Task: estimate the r2SCAN+rVV10 result for Ag1 Rb1 Se1 (P63/mmc).
Answer: density 5.23 g/cm³, energy above competing phases -21 meV/atom and cohesive energy 3.03 eV/atom

Q: What does r2SCAN give for Ca1 N2 V2 (R-3m)?
A: The calculated band gap is 0.00 eV.

Q: What does r2SCAN give for Os1 Ru1 V2 (Fm-3m) (non-spin-polarized)?
A: The density is 12.15 g/cm³, the cohesive energy is 6.24 eV/atom and the states at Fermi level is 1.38 per eV per atom.

Q: What does r2SCAN+D4 give for Br7 N1 P2 (Amm2)?
A: The volume is 35.1 Å³/atom.

Q: What does r2SCAN give for MnCo4Ni (P-6)?
A: The formation energy is 0.07 eV/atom.

Task: estimate the r2SCAN result for Bi2 Hg1 Na2 Pt1 (I-42d) (non-spin-polarized).
Answer: volume 26.4 Å³/atom

Task: estimate the r2SCAN+U+rVV10 result for F9 Mn2 Rb3 (Cm) (remark: the magnetic order is undecided).
Answer: magnetic moment 0.57 μB/atom

Task: estimate the HSE06 result for MgZnNBr (Pnma).
Answer: calculated band gap 3.85 eV

Task: estimate the PBEsol, at 300 K with vibrations result for Cd1 Lu2 O6 Sn1 (R3).
Answer: volume at 300 K with vibrations by PBEsol 13.17 Å³ per atom

Task: estimate the r2SCAN0 result for rubidium hexafluoroniobate (RbNbF6) (R-3).
Answer: calculated least direct gap 9.07 eV, density 3.78 g/cm³ and energy above competing phases -52 meV/atom

Q: What does an optimally tuned hybrid with spin-orbit coupling give for Hf1 O4 Pb1 (I41/a)?
A: The calculated band gap is 3.45 eV.

Task: estimate the r2SCAN result for Ag4 Ba1 Cd1 (P-6m2).
Answer: magnetic moment 0.00 μB/atom

Task: estimate the PBEsol+DMFT at 1200 K with a fixed double counting result for Co4 Fe3 Ga1 (Im-3m) (double counting: fixed, kelvin: 1200).
Answer: magnetic ions' share of the states at the poorer edge of the gap by DMFT, taken as 0 if there is no gap or a wide band sets it 0.0 %

Q: What does PBE give for ordered LaNiSb0.5P0.5 (Pmmn)?
A: The magnetic moment is 0.00 μB/atom.

Q: What does r2SCAN+U+rVV10 give for Cl4 Cu1 Fe1 (P-42c)?
A: The largest altermagnetic splitting is 0.18 eV, the mean altermagnetic splitting is 0.034 eV and the lead of the best altermagnetic order over the best other is 0.1 meV per magnetic atom.

Task: estimate the HSE06 result for Li2AgCuF6 (R-3).
Answer: magnetic moment 0.00 μB/atom